First-principles data

InGaZnO4 in the amorphous state, nearest metal to an H on metal at an O vacancy holding one H (charge +1)
functional: HSE06 on r²SCAN geometries
remark: such values missed their lab check, which had only other elements; a learned potential made the glass; some sites aren't minima in HSE06; some sites include a lasting rearrangement of the glass
size of the quadrupole coupling C_Q of ¹¹⁵In (mean over 9 sites where that is In): 268 MHz
size of the quadrupole coupling C_Q of ¹¹⁵In (lowest of 9 sites where that is In): 115 MHz
size of the quadrupole coupling C_Q of ¹¹⁵In (highest of 9 sites where that is In): 415 MHz
scatter (1σ) of the size of the quadrupole coupling C_Q of ¹¹⁵In (over 9 sites where that is In): 98 MHz
size of the quadrupole coupling C_Q of ¹¹⁵In (mean over the 4 sites where it's bonded to 4 O and 1 H): 310 MHz
size of the quadrupole coupling C_Q of ¹¹⁵In (mean over the 4 sites where it's bonded to 5 O and 1 H): 198 MHz

amorphous In2O3, metal atom (of those within 4 Å) whose 1s level changes most at an O vacancy (charge +2)
functional: HSE06 on r²SCAN geometries
remark: such values missed their lab check, which had only other elements; a learned potential made the glass; some sites aren't minima in HSE06; some sites include a lasting rearrangement of the glass
size of the quadrupole coupling C_Q of ¹¹⁵In (mean over 16 sites where that is In): 281 MHz
size of the quadrupole coupling C_Q of ¹¹⁵In (lowest of 16 sites where that is In): 175 MHz
size of the quadrupole coupling C_Q of ¹¹⁵In (highest of 16 sites where that is In): 399 MHz
scatter (1σ) of the size of the quadrupole coupling C_Q of ¹¹⁵In (over 16 sites where that is In): 73 MHz
size of the quadrupole coupling C_Q of ¹¹⁵In (mean over the 3 sites where it's bonded to 4 O): 294 MHz
size of the quadrupole coupling C_Q of ¹¹⁵In (mean over the 13 sites where it's bonded to 5 O): 278 MHz

non-crystalline In-Ga oxide of metal composition In:Ga = 1:1, metal with a share of the trapped electrons at interstitial H (charge -1; with two electrons trapped on metals)
functional: HSE06 on r²SCAN geometries
remark: such values missed their lab check, which had only other elements; a learned potential made the glass; some sites may ionize in a larger cell; some sites aren't minima in HSE06; most sites include a lasting rearrangement of the glass; most sites are probably less stable than at charge +1
size of the quadrupole coupling C_Q of ¹¹⁵In (mean over the 8 sites where it's bonded to 5 O): 272 MHz